gas-phase ion-pair formation e⁻ + InMe2Et → InMe2⁺ + C2H5⁻ + e⁻ | r2SCAN-D4//ωB97X-D3(BJ) (remark: not checked against measurements) | thermochemical threshold energy at 0 K: 8.50 eV
amorphous HfO2 surface with an OH density of 6.7 nm⁻², (cyclopentadienyl)tris(dimethylamido)hafnium adsorbed on a full inhibitor layer of acetic acid (bound by AcOH + OH* → C2H3O2* + H2O; 6.7 per nm²), less one molecule per cell,, lateral cell area: 1.19 nm² | r2SCAN+rVV10 (remark: a better pose may have been missed; one patch of a glass that a learned potential made) | shortest distance from the molecule's H to an inhibitor's O: 2.45 Å | height of the precursor's Hf above the undisturbed layer's top heavy atom: 2.6 Å | net Bader charge of the adsorbed molecule: 0.02 e